Formula	System	Theory	Remark	Result
gaseous HfH(NMe2)	name: (dimethylamido)hydridohafnium	ωB97M-V without VV10//ωB97X-D3(BJ)	the spin-orbit correction may lower a closed shell slightly too much	dipole moment 2.42 D
gaseous CF3CHO	name: trifluoroacetaldehyde	ωB97M-V without VV10//ωB97X-D3(BJ)	-	dipole moment 1.74 D; mean static electronic polarizability volume α′ 4.71 Å3
gaseous Cu(allyl)2	-	PBE0-D3(BJ)	-	dipole moment 0.44 D; HOMO level -4.68 eV; theoretical energy difference between the LUMO and the HOMO 2.59 eV; zero point energy 361.5 kJ/mol; standard-state entropy at 298 K 406 J/(mol K); harmonic IR peak position of the most intense band 1537 cm^-1
gaseous GaMe2(OH)	-	PBE0-D3(BJ)	-	dipole moment 1.89 D; HOMO level -7.75 eV; theoretical energy difference between the LUMO and the HOMO 7.25 eV; zero point energy 223.3 kJ/mol; standard-state entropy at 298 K 359 J/(mol K); harmonic IR peak position of the most intense band 668 cm^-1
gaseous MoF2(NH2)	name: amidodifluoromolybdenum	ωB97M-V without VV10//ωB97X-D3(BJ)	-	dipole moment 2.95 D
gaseous Rh(acac)	acac: acetylacetonate	ωB97X-D3(BJ)	a ground state's spin is unsure	dipole moment 0.15 D
neutral Rh atom interacting with a neutral Au atom in vacuum	lowest electronic state found, positive if the Au end is positive	scalar-relativistic r²SCAN	-	electric dipole moment at an internuclear distance of 0.4 Å 0.14 D; electric dipole moment at an internuclear distance of 0.45 Å -1.08 D; electric dipole moment at an internuclear distance of 0.5 Å -3.81 D; electric dipole moment at an internuclear distance of 0.6 Å -2.70 D; electric dipole moment at an internuclear distance of 0.7 Å -2.92 D; electric dipole moment at an internuclear distance of 0.8 Å -1.15 D
neutral Al atom interacting with a neutral P atom in vacuum	lowest electronic state found, positive if the P end is positive	scalar-relativistic r²SCAN	-	electric dipole moment at an internuclear distance of 1.5 Å -2.76 D; electric dipole moment at an internuclear distance of 1.6 Å -3.09 D; electric dipole moment at an internuclear distance of 1.8 Å -3.53 D; electric dipole moment at an internuclear distance of 2 Å -2.23 D
an isolated pair of neutral O and Ga atoms	lowest electronic state found, positive if the Ga end is positive	scalar-relativistic r²SCAN	-	electric dipole moment at an internuclear distance of 0.9 Å -1.28 D; electric dipole moment at an internuclear distance of 1 Å 0.02 D; electric dipole moment at an internuclear distance of 1.1 Å 1.02 D; electric dipole moment at an internuclear distance of 1.2 Å 1.80 D; electric dipole moment at an internuclear distance of 1.3 Å 2.38 D; electric dipole moment at an internuclear distance of 1.4 Å 2.84 D
an isolated pair of neutral Ir and Tl atoms	lowest electronic state found, positive if the Tl end is positive	scalar-relativistic r²SCAN	-	electric dipole moment at an internuclear distance of 0.45 Å 0.35 D; electric dipole moment at an internuclear distance of 0.5 Å 1.12 D; electric dipole moment at an internuclear distance of 0.6 Å 1.23 D; electric dipole moment at an internuclear distance of 0.7 Å 1.34 D; electric dipole moment at an internuclear distance of 0.8 Å 1.20 D; electric dipole moment at an internuclear distance of 0.9 Å 0.67 D
gaseous SnF2Cl2	-	PBE0-D3(BJ)	-	dipole moment 1.52 D; HOMO level -10.22 eV; theoretical energy difference between the LUMO and the HOMO 6.94 eV; zero point energy 16.9 kJ/mol; standard-state entropy at 298 K 360 J/(mol K); harmonic IR peak position of the most intense band 661 cm^-1
neutral Fe atom interacting with a neutral Tc atom in vacuum	lowest electronic state found, positive if the Tc end is positive	scalar-relativistic r²SCAN	-	electric dipole moment at an internuclear distance of 2 Å 0.42 D
gaseous La(NMe2)3	-	PBE0-D3(BJ)	-	dipole moment 0.38 D; HOMO level -5.25 eV; theoretical energy difference between the LUMO and the HOMO 4.17 eV; zero point energy 631.4 kJ/mol; standard-state entropy at 298 K 539 J/(mol K); harmonic IR peak position of the most intense band 2938 cm^-1
neutral Cd atom interacting with a neutral La atom in vacuum	lowest electronic state found, positive if the La end is positive	scalar-relativistic r²SCAN	-	electric dipole moment at an internuclear distance of 1.4 Å 6.81 D; electric dipole moment at an internuclear distance of 1.5 Å 6.37 D; electric dipole moment at an internuclear distance of 1.6 Å 6.20 D; electric dipole moment at an internuclear distance of 1.8 Å 5.40 D; electric dipole moment at an internuclear distance of 2 Å 4.24 D; electric dipole moment at an internuclear distance of 2.2 Å 3.29 D
gaseous TiCl3Br	-	PBE0-D3(BJ)	-	dipole moment 0.22 D; HOMO level -9.16 eV; theoretical energy difference between the LUMO and the HOMO 5.48 eV; zero point energy 14.2 kJ/mol; standard-state entropy at 298 K 372 J/(mol K); harmonic IR peak position of the most intense band 507 cm^-1
gaseous GaMe2(OSiMe3)	-	PBE0-D3(BJ)	-	dipole moment 1.55 D; HOMO level -7.43 eV; theoretical energy difference between the LUMO and the HOMO 6.96 eV; zero point energy 490.0 kJ/mol; standard-state entropy at 298 K 521 J/(mol K); harmonic IR peak position of the most intense band 995 cm^-1
gaseous Sn(CF3)4	-	PBE0-D3(BJ)	-	dipole moment 0.00 D; HOMO level -9.64 eV; theoretical energy difference between the LUMO and the HOMO 8.20 eV; zero point energy 142.8 kJ/mol; standard-state entropy at 298 K 591 J/(mol K); harmonic IR peak position of the most intense band 1169 cm^-1
gaseous IrCp(CO)	name: carbonyl(cyclopentadienyl)iridium	ωB97M-V without VV10//ωB97X-D3(BJ)	a ground state's spin is unsure	dipole moment 2.92 D
neutral B atom interacting with a neutral Te atom in vacuum	lowest electronic state found, positive if the Te end is positive	scalar-relativistic r²SCAN	-	electric dipole moment at an internuclear distance of 0.45 Å 3.65 D; electric dipole moment at an internuclear distance of 0.5 Å 3.49 D; electric dipole moment at an internuclear distance of 0.6 Å 3.54 D; electric dipole moment at an internuclear distance of 0.7 Å -1.07 D; electric dipole moment at an internuclear distance of 0.8 Å -0.92 D; electric dipole moment at an internuclear distance of 0.9 Å 0.38 D
gaseous SiH2FSiF3	-	ωB97X-D3(BJ)	-	dipole moment 1.84 D
gaseous Hf(OtBu)3	name: tris(tert-butoxo)hafnium	ωB97M-V without VV10//ωB97X-D3(BJ)	-	dipole moment 0.64 D
gaseous Ti(NMe2)2(OH)2	-	PBE0-D3(BJ)	-	dipole moment 1.01 D; HOMO level -6.14 eV; theoretical energy difference between the LUMO and the HOMO 5.53 eV; zero point energy 496.6 kJ/mol; standard-state entropy at 298 K 500 J/(mol K); harmonic IR peak position of the most intense band 2974 cm^-1
gaseous Ga(C14H26N3)(Me)2 (C14H26N3 has SMILES CC(C)(C)NCc1ccc(CNC(C)(C)C)[n-]1)	from the crystal with space group P-1, 2 formula units per primitive cell, hypothetical packing copied from the Al analogue	rev-vdW-DF2	-	dipole moment 2.23 D; Ga-N bond length (avg.) 2.226 Å; Ga-C bond length (avg.) 1.979 Å
neutral Mn atom interacting with a neutral Ge atom in vacuum	lowest electronic state found, positive if the Ge end is positive	scalar-relativistic r²SCAN	-	electric dipole moment at an internuclear distance of 0.25 Å 0.23 D; electric dipole moment at an internuclear distance of 0.3 Å 0.60 D; electric dipole moment at an internuclear distance of 0.35 Å 0.14 D; electric dipole moment at an internuclear distance of 0.4 Å -1.24 D; electric dipole moment at an internuclear distance of 0.45 Å -1.48 D; electric dipole moment at an internuclear distance of 0.5 Å -1.47 D